MgNi3Zn3O8 (R-3m) by PBE+U → magnetic moment per atom 0.3 μ_B/atom